Calculations on a C atom (in C5H5; bonded to H and 2 C; one of 4 alike) of reacted MgCp2 (split into C5H5Mg (on N and Si) and C5H5 (on Si)) on bare (0001) face of beta-Si₃N₄ (coverage = 0.67/nm2) with r2SCAN ΔSCF on r2SCAN+rVV10 geometries (remark: its lab check passed, but had no case like this; the surface is metastable, as it has a lower form; other products may be lower) yield a binding energy Eb of the carbon 1s level with respect to the vacuum level of the surface without adsorbates (calibrated to one measured line) of 289.56 eV.
With PBEsol ΔSCF on r2SCAN+rVV10 geometries, we obtain for a C atom (in C2H5Ga; bonded to 3 H and C) of the adsorbed product of the step O-H* + O-GaEt2* → (O)2GaEt* + C2H6 (earlier: GaEt3 binds at O-H and loses Et as C2H6) on hydroxylated α-Al2O3(0001), with 15.3 bridging OH per nm² (coverage 0.73 per nm²) (remark: its lab check passed, but had no case like this; the product may have lower forms) a binding energy Eb of the carbon 1s level with respect to the vacuum level of the surface without adsorbates (calibrated to one measured line) of 289.46 eV.
With PBEsol ΔSCF on r2SCAN+rVV10 geometries, we obtain for a C atom (in C2H6Al; bonded to 3 H and Al; C-Al 1.99 Å) of the adsorbed product of the step O-H* + AlMe3 → O-AlMe2* + CH4 on hydroxylated cubic bixbyite Y₂O₃(111) (3.1 bridging OH/nm²) (coverage = 0.52/nm2) (remark: its lab check passed, but had no case like this; the product may have lower forms) a binding energy Eb of the carbon 1s level with respect to the vacuum level of the surface without adsorbates (calibrated to one measured line) of 287.58 eV.
Calculations on a C atom (in C4F3; bonded to F and C, and to Al of the surface) of reacted hexafluorobutadiene (split into 3 × F (on Al) and C4F3 (on Al and N)) on clean AlN(101̄0) (coverage = 1.08/nm2) with HSE06 ΔSCF on r2SCAN+rVV10 geometries (remark: its lab check passed, but had no case like this; other products may be lower) yield a binding energy Eb of the carbon 1s level with respect to the vacuum level of the surface without adsorbates (calibrated to one measured line) of 290.32 eV.